Calculated properties

PBE predicts that rhombohedral YSc3AlN5 [No. 160] has a volume per atom of 12 Å³/atom.